Crystal & Method & Remark & Shortest bond from adsorbate B to surface Mo [Å] & Shortest bond from adsorbate H to surface Mo [Å] & Shortest bond from adsorbate Br to surface Mo [Å] & Longest B-H bond length within the adsorbate [Å] & B-Br bond length within the adsorbate [Å] \\
\hline
BH$_2$Br on Mo(110) & rev-vdW-DF2 & some starts fell apart, so it may be short-lived & 2.28 & 1.97 & 2.66 & 1.28 & 2.08 \\